Simulation summary

dissociative ionization of gaseous AlFCl into AlF + Cl⁺ + 2 e⁻ by electron impact | PBE0-D3(BJ)//ωB97X-D3(BJ) (remark: not checked against measurements) | thermochemical onset at 0 K: 15.97 eV
gas-phase dissociative electron attachment e⁻ + SiH3(OEt) → SiH3 + OEt⁻ | ωB97M-V//ωB97X-D3(BJ) (remark: not checked against measurements) | thermochemical onset at 0 K: 3.13 eV